iron diantimonide (space group I4/mcm) by PBEsol+DMFT => max. long-lived d moment (PM state) 1.885 μ_B, maximum equal-time d-shell moment 2.359 μ_B, quasiparticle mass renormalisation 4.571
α-Sr$_2$VO$_4$ (space group I4/mmm) by rMS-RPBEl => D(E) averaged from about 0.2 eV below to about 0.2 eV above E$_F$ 0.311 states/eV per atom, near-E$_F$ spin polarization 97.94 %, maximum atom-resolved spin moment 1.010 μ_B
Ca$_4$AgAu$_3$P$_4$ (space group Imm2) by DFT-HSE06 => enthalpy of formation -0.90 eV per atom
ordered Ga$_{0.25}$Al$_{0.75}$As$_{0.5}$P$_{0.25}$Sb$_{0.25}$ (space group Pm), -0.5% biaxial strain in the (001) plane by DFT-r2SCAN => average volume per atom 23.6 Å3/atom
1T-MnSe2 (space group P-3m1) by PBEsol+SOC => D(E) averaged from about 0.2 eV below to about 0.2 eV above E$_F$ 0.555 states/eV per atom, maximum atom-resolved spin moment 3.029 μ_B, maximum absolute local orbital moment 0.033 μ_B; vs measured: MnSe2 (pyrite, Pa-3): ordered moment 5 μB (for Mn)
ordered Mg$_{0.75}$Zn$_{0.25}$O (space group P$\bar{6}$m2), +1% uniaxial strain along [11-20] by MVS => calculated minimum direct band gap 3.588 eV
ordered CaHf$_{0.5}$Zr$_{0.5}$Sb$_{0.5}$P$_{1.5}$ (space group Pm), -1% biaxial strain in the (001) plane by DFT-PBEsol => average volume per atom 21.7 Å3/atom
YScCu$_2$Ga$_2$ (space group P$\bar{3}$m1), at 3 GPa by DFT (LDA) => D(E) averaged from about 0.2 eV below to about 0.2 eV above E$_F$ 0.505 states/eV per atom
TiTa2Nb3C3 (space group R3) by r2SCAN+SOC => calculated band-gap energy 0.00 eV
OsSi$_4$As$_4$ (space group P1) by vdW-DF2 => calculated band-gap energy 0.79 eV
BaRh$_2$Ge$_2$ (space group I4/mmm) by DFT-PBEsol => average volume per atom 20.4 Å3/atom
HfAuAl (space group F$\bar{4}$3m) by AM05 (remark: doubtful: it includes the strain energy of another functional's geometry) => enthalpy of formation -0.50 eV per atom
VNi$_5$ (space group C2/m), +0.5% uniaxial strain along [001] by optB86b-vdW => D(E) averaged from about 0.2 eV below to about 0.2 eV above E$_F$ 1.039 states/eV per atom
strontium monoaluminate (space group Pnma) by rigid-ion Morse (force field) => frequency of the lowest Γ-point optical mode (negative values denote imaginary frequencies) -46.21 cm^-1
ZrNb$_3$S$_8$ (space group P$\bar{3}$m1) by rVV10 => enthalpy of formation -1.26 eV per atom
AgPt (space group P4/mmm), 1 + 1 superlattice by DFT-HSE06 => calculated band-gap energy 0.00 eV
Zr2CoRh (space group P4/mmm) by DFT-PBEsol => enthalpy of formation -0.52 eV per atom
BaPd3Au2 (space group P6/mmm) by DFT-r2SCAN (remark: doubtful) => electron-phonon coupling strength λ 0.217
ordered InAs$_{0.5}$P$_{0.25}$Sb$_{0.25}$ (space group I$\bar{4}$), +2% biaxial strain in the (001) plane, other dimensions held by DFT-PBEsol => strain energy 8.175 meV per atom, average in-plane stress (tensile positive) 2.168 GPa
InYSn$_2$ (space group P4/mmm) by SCAN => average volume per atom 25.1 Å3/atom
La$_2$CuGa (space group Pmm2) by PET-OMat-S (machine-learned potential) => enthalpy of formation -0.35 eV per atom
Cs$_2$LiOCl (space group P4/mmm) by DFT (LDA) => calculated band-gap energy 1.92 eV
La$_2$GeTiO$_6$ (space group R$\bar{3}$) by MACE-MPA-0 (machine-learned potential) => frequency of the lowest Γ-point optical mode (negative values denote imaginary frequencies) -217.3 cm^-1
cubic Laves phase TiCr$_2$ by DFT-r2SCAN => lattice parameter a 6.823 Å, mass density 6.351 g/cm3, mean nearest-neighbour (NN) spacing 2.551 Å, average distance from Cr to its 6 nearest neighbors 2.412 Å; vs measured: a = 6.94 Å (face-centred cubic, low-temperature form)